Computed values

| Compound | Space group | Case | Functional | Remark | Result |
|---|---|---|---|---|---|
| lutetium scandium aluminum nitride Lu3Sc3Al2N | Fmm2 | - | r2SCAN meta-GGA | - | formation energy -0.70 eV atom⁻¹ |
| zirconium tungsten molybdenum nitride ZrW2MoN2 | P4mm | B atom occupying a N lattice site (B_N) (next to 1 Mo and 5 W), B doping level: 25% | optB88-vdW | - | near-Fermi-level density of states (DOS, window half-width ≈ 0.4 eV) 0.662 states/eV per atom |
| tungsten tin sulfide W4SnS10 | Cm | - | PET-OMat-S+D3(BJ) (machine-learned potential) | without LO-TO splitting | ω_max(Γ) 417 cm-1 |
| K2Ni3Se4 | Fddd | - | HSE06 hybrid DFT | - | computed lowest direct bandgap 1.896 eV |
| intermetallic MgHf2Rh4Zn | R-3m | neutral Rh on the Zn site (Rh_Zn), 32-atom cell, chemical potentials of the pure elements | TM | doubtful: it includes the strain energy of another functional's geometry | defect formation energy 1.48 eV |
| palladium telluride Pd5Te | Cmmm | neutral O at an interstitial site (O_i), in the palladium-rich limit, using a cell of 36 atoms | r2SCAN meta-GGA | - | defect formation energy 0.71 eV |
| Cs3Te2Se2 (110) | P-1 | t_film = 8.8 Å | HSE06 hybrid DFT | - | CBM depth below vacuum 2.09 eV |
| BaGaTaO5 | C2/c | (010) surface, 9.4 Å film | r2SCAN meta-GGA | - | ionization potential (IP) 5.24 eV |
| Cd2Zn3HgS5Te | P1 | - | HSE06 hybrid DFT | - | formation energy -0.71 eV atom⁻¹ |
| strontium tantalum oxide SrTa4O11 | P6_322 | - | r²SCAN+D3(BJ)-ATM | doubtful: it includes the strain energy of another functional's geometry | formation energy -3.24 eV atom⁻¹ |
| NiAgCu2 | I4/mmm | neutral H interstitial, 32-atom cell | r²SCAN+rVV10 | - | near-Fermi-level density of states (DOS, window half-width ≈ 0.4 eV) 0.512 states/eV per atom |
| iron cobalt silicide FeCoSi | Pnma | - | rev-vdW-DF2 | - | near-Fermi-level density of states (DOS, window half-width ≈ 0.4 eV) 1.198 states/eV per atom; spin polarisation in the vicinity of the Fermi level -18.34 %; largest single-site spin moment (m_max) 0.683 μB |
| intermetallic Ti3TaNb2Ru6 (10-10) | P-3m1 | t_film = 3.8 Å | HISS | doubtful: it includes the strain energy of another functional's geometry | surface energy σ 2.99 J m-2 |
| intermetallic ZrRuCoGa (110) | F-43m | t_film = 6.5 Å | DFT-LDA | - | work function φ 4.50 eV |
| calcium rhodium iron phosphide CaRhFeP2 | F222 | - | HSE06 hybrid DFT | - | near-Fermi-level density of states (DOS, window half-width ≈ 0.4 eV) 0.223 states/eV per atom |
| Ba8CaSe3Te6 | P31m | - | rev-vdW-DF2 | doubtful: it includes the strain energy of another functional's geometry | ΔH_mix relative to Ca3SeTe2 (P-3m1) and Ba3SeTe2 (P-3m1) 20.78 meV/atom |
| intermetallic LaCu10In | Pmmm | neutral vacant Cu site (Va_Cu) (site 5 of 5), 24-atom cell, chemical potentials of the pure elements | r2SCAN meta-GGA | - | defect formation energy 1.08 eV |
| Mg6YTi | P4/mmm | La substituting for Y, 1 in 4 | PBEsol+DMFT | - | largest persistent d-electron local moment in the paramagnet 2.154 μB; max. instantaneous d moment 2.585 μB |
| Ba3In5 | P63/mmc | Zn substituting for In (3-fold site), 1 in 20 | r2SCAN meta-GGA | - | substitution energy 0.71 eV |
| Ti3ZnN | P63/mmc | (10-10) surface, 4.9 Å film | r2SCAN meta-GGA | - | near-Fermi-level density of states (DOS, window half-width ≈ 0.2 eV) 1.233 states/eV per atom |
| intermetallic TiPt8 | I4/mmm | Li atom occupying a Pt lattice site (Li_Pt) (next to 11 Pt and 1 Ti), Li doping level: 12.5% | optB88-vdW | - | near-Fermi-level density of states (DOS, window half-width ≈ 0.4 eV) 0.703 states/eV per atom |
| CsBr3 | Pnma | (010) surface, 6.5 Å film | HISS+SOC | - | ionization potential (IP) 7.24 eV |
| tin zinc telluride SnZnTe2 | P6_3mc | nanosheet, 2-layer stack | TM | - | computed lowest direct bandgap 0.727 eV |
| intermetallic Ti2VMo2 | R-3m | - | HSE06 hybrid DFT | - | near-Fermi-level density of states (DOS, window half-width ≈ 0.2 eV) 0.902 states/eV per atom |
| LaZrSi | P4/nmm | Ta substituting for Zr, 1 in 8 | LAK | doubtful: it includes the strain energy of another functional's geometry | substitution energy 0.41 eV |
| intermetallic Li2BaSrBi2 (11-20) | P-3m1 | t_film = 4.9 Å | HSE12s | - | ionization potential (IP) 3.31 eV |
| HfSnSe2Te2 (100) | C2/m | t_film = 6.2 Å | GGA-PBEsol | - | surface energy σ 0.06 J m-2 |
| WPtNi2 | I-4m2 | (100) surface, 5.5 Å film | vdW-DF-C09 | - | work function φ 4.78 eV |
| hexagonal TiB2 | - | Ir atom occupying a Ti lattice site (Ir_Ti), site fraction 1/8 | GGA-PBEsol | - | substitution energy 4.72 eV |
| intermetallic Y3Pd2 | P4/mbm | - | MEAM (force field) | - | isotropic shear modulus μ (Hill approximation) 53.31 GPa; aggregate Young's modulus Y (VRH) 134.8 GPa; elastic tensor component C11 159.9 GPa; elastic tensor component C12 59.17 GPa; elastic tensor component C13 76.34 GPa; elastic tensor component C33 119.0 GPa |
| vanadium oxide V2O3 | C2/m | (100) face, t_film = 9.9 Å | HSEsol | doubtful: it includes the strain energy of another functional's geometry | surface energy σ 1.20 J m-2 |
| Pd3Ni3Ge2Si | P31m | neutral N interstitial, 27-atom cell, from the pure elements | r²SCAN+rVV10 | - | defect formation energy 3.34 eV |